Calculations on Hf3Nb4Pt intermetallic (P4/mmm, #123) with r2SCAN meta-GGA yield a formation energy of -0.30 eV/atom. With r2SCAN meta-GGA, we obtain for Mg4In4Sn (I4/mmm) a formation energy of -0.10 eV/atom. Calculations on LiNbO3-type ZnGeO3 (R3c) with r2SCAN meta-GGA yield a formation energy of -1.69 eV/atom. With r2SCAN meta-GGA, we obtain for Lu7Y2Pd6Cu intermetallic (C2/m, #12) a formation energy of -0.73 eV/atom. With r2SCAN meta-GGA, we obtain for cesium rubidium rhenium oxide (CsRbRe2O8) (I-4, #82) a formation energy of -2.05 eV/atom. With r2SCAN meta-GGA, we obtain for lanthanum aluminum germanide (LaAlGe) (I41md, #109) a formation energy of -0.80 eV/atom. Calculations on lanthanum zinc arsenide (La2ZnAs4) (P-4m2, #115) with r²SCAN+rVV10 yield a formation energy of -1.09 eV/atom. With r2SCAN meta-GGA, we obtain for lanthanum nickel germanide (La3Ni2Ge3) (R-3m, #166) a formation energy of -0.73 eV/atom. Calculations on lithium strontium phosphide (LiSrP) (P-6m2, #187) with r2SCAN meta-GGA yield a formation energy of -1.07 eV/atom. With r²SCAN+rVV10, we obtain for Hg3In2Se6 (R3) a formation energy of -0.44 eV/atom. Calculations on cesium copper iodide (CsCu2I3) (Cmcm, #63) with HSE06 hybrid DFT yield a formation energy of -0.83 eV/atom. With r2SCAN meta-GGA, we obtain for Lu5YCu4 intermetallic (P4mm, #99) a formation energy of -0.19 eV/atom.